monoclinic S3Sb2 (C2/m, #12), Mg substitutional on Sb (MgSb) (3-fold site), 1 in every 12 substituted / r²SCAN+D3(BJ) / cell length a 14.74 Å / b 3.779 Å / c 8.747 Å / avg. dopant–NN distance (3 neighbors) 2.484 Å / volume change per atom -4.044 %
cubic AuPd (110) (Pm-3m, #221), thickness t = 6.8 Å / rev-vdW-DF2 / E_vac − EF 5.61 eV
Rb2SnO2 (P212121), (100) surface, 5.9 Å film / r²SCAN+D3(BJ) / surface energy γ 0.21 J m⁻²
AlAs, (10-10) film, thickness ≈ 14 Å / HSE06@PBE / calculated bandgap 2.14 eV
Sn3Ge4Si3 (R3m), neutral Sn-on-Si antisite (next to 4 Sn), 30-atom cell, from the pure elements / PET-OMAD-S+D3(BJ) (machine-learned potential) / energy of formation 0.07 eV
dyscrasite (Ag3Sb) (Pmm2, #25), Mg substitutional on Ag (MgAg) (site 3 of 3), x_Mg = 4.17% / DFT-PBEsol / density of states N(E) averaged over approximately EF ± 0.4 eV 0.286 states/eV per atom
tetragonal Ge2LuNi2 (100) (I4/mmm, #139), thickness t = 6.0 Å / DFT-r2SCAN / surface energy γ 1.71 J m⁻²
orthorhombic RuSe2 (100) (Pnnm, #58), thickness t = 12.3 Å / MACE-MPA-0 (machine-learned potential) / surface energy γ 1.37 J m⁻²
cubic Mn6Ni16P7 (Fm-3m, #225), S substitutional on P (SP) (site 1 of 2), 1 in every 7 substituted / DFT-PBEsol / cell length a 10.84 Å / avg. dopant–NN distance (8 neighbors) 2.184 Å / volume change per atom -0.095 %
monoclinic AsBi3Sb4Se6Te6 (Pm, #6) / DFT-HSE06 / calculated bandgap 0.38 eV
trigonal Ge4SiSn (P3m1, #156) / DFT-PBEsol (remark: doubtful) / density of states N(E) averaged over approximately EF ± 0.2 eV 0.051 states/eV per atom
η-AuSn4 (001) (Ccce, #68), thickness t = 9.8 Å / DFT-PBEsol / avg. NN distance rNN 2.775 Å / film thickness t from the outermost nuclear positions 8.716 Å / shortest interatomic distance d_min 2.726 Å